Computed values

When a surface O atom (bonded to Si, and to C of the adsorbate; 0.2 Å below the adsorbate-free surface's top heavy atom) beside reacted acetone (inserted into a surface Si-O bond) on dried amorphous SiO2, with strained, exposed Si and 1.4 free OH per nm² (coverage 0.69 per nm²) is calculated with HSE06 ΔSCF on r²SCAN+rVV10 geometries (remark: its lab check passed, but had no case like this; one small patch, and a learned potential made the glass; the surface is metastable, as it has a lower form; other products may be lower), the O 1s core ionization energy (relative to the vacuum level of the surface with no adsorbate, calibrated using one experimental peak) is 537.96 eV and the oxygen 1s core-electron binding energy shift (ΔCEBE) from the same level in the substrate is -0.19 eV. When a surface O atom (bonded to 2 Al, and to Al of the adsorbate; 0.1 Å above the adsorbate-free surface's top heavy atom; one of 2 alike) beside reacted AlMe3 (split into C2H6Al (on Al and O) and CH3 (on Al)) on bare a-Al₂O₃ (coverage 0.90 per nm²) is calculated with HSE06 ΔSCF on r²SCAN+rVV10 geometries (remark: its lab check passed, but had no case like this; one small patch, and a learned potential made the glass; other products may be lower), the O 1s core ionization energy (relative to the vacuum level of the surface with no adsorbate, calibrated using one experimental peak) is 537.26 eV and the oxygen 1s core-electron binding energy shift (ΔCEBE) from the same level in the substrate is 0.44 eV. We ran r²SCAN ΔSCF on r²SCAN+rVV10 geometries on a surface O atom (bonded to 2 Hf, and to B of the adsorbate; 1.6 Å below the adsorbate-free surface's top heavy atom) beside intact adsorbed BCl3 on amorphous HfO2 with 6.7 OH per nm² (coverage 0.84 per nm²) (remark: its lab check passed, but had no case like this; one small patch, and a learned potential made the glass; a bond of the surface opens) and found that its O 1s core ionization energy (relative to the vacuum level of the surface with no adsorbate, calibrated using one experimental peak) is 535.80 eV, its oxygen 1s core-electron binding energy shift (ΔCEBE) from the same level in the substrate is 1.45 eV, its O 1s BE shift from the substrate line (initial-state part only) is 0.79 eV and its relaxation contribution to the O 1s chemical shift with respect to the substrate peak is 0.66 eV.